hafnon (HfSiO4), P–vacancy complex (P_Si–Va_O), charge state -3; r2SCAN (remark: such values missed their lab check); O 1s initial-state CLS (binding-energy scale, perfect-crystal reference) of one atom at a distance of 1.5 Å from the defect centre: -0.80 eV; O 1s initial-state CLS (binding-energy scale, perfect-crystal reference) of one atom at a distance of 2.1 Å from the defect centre: -2.63 eV; O 1s initial-state CLS (binding-energy scale, perfect-crystal reference) of one atom at a distance of 2.2 Å from the defect centre: -2.45 eV; initial-state O 1s BE shift vs. pristine bulk (one atom at 3.2 Å from the defect center, lower-valued of 2 distinct environments there): -0.95 eV; initial-state chemical shift of the oxygen 1s binding energy, referenced to the perfect lattice, for the atom with the higher value of 2 distinct kinds lying 3.2 Å from the centre of the defect: -0.86 eV; O 1s initial-state CLS (binding-energy scale, perfect-crystal reference) of one atom at a distance of 3.3 Å from the defect centre: -0.76 eV
AlH2(CH3) on Al-terminated Ni2Al3(10-11); detailed balance with unit sticking on rev-vdW-DF2 (remark: this method missed its lab check on binding energies); log10 k_des (s⁻¹) at 200 °C: -6.7; log10 k_des (s⁻¹) at 300 °C: -2.6; log10 k_des (s⁻¹) at 400 °C: 0.2
monoclinic HfO2 in P21/c, monoclinic, Lu–Ta complex (Lu_Hf–Ta_Hf), charge -1, spin 1/2, about C1 symmetry, nucleus: Ta with 7 O at 2.00 to 2.24 Å, part of the defect and with the most spin; HSE06; Voronoi spin population of the atom: 0.682 electrons; s-orbital spin population in the atom's PAW sphere: 0.080 electrons; net p-electron spin within the atom's projector augmented-wave sphere: 0.001 electrons; d-orbital spin population in the atom's PAW sphere: 0.676 electrons; atomic f spin population ρf (PAW sphere): 0.001 electrons
cuprite Cu2O, Rh at the Cu position; DD-RSH-CAM (remark: this charge state isn't settled); r_min(Rh–O), charge state q = +2: 2.02 Å; off-center displacement of Rh (charge state +2): 0.13 Å; r_min(Rh–O), charge state q = +1: 1.99 Å; off-center displacement of Rh (charge state +1): 0.14 Å; r_min(Rh–O), charge state q = 0: 1.99 Å; off-center displacement of Rh (charge state 0): 0.00 Å